Calculated properties

monoclinic MgCd2Se3 in C2, monoclinic by MACE-MPA-0 (machine-learned potential) (remark: doubtful: a label or description may not fit the structure that was computed) → energy relative to the composition-weighted average of CdSe and MgSe in their P3121 forms 35.96 meV atom⁻¹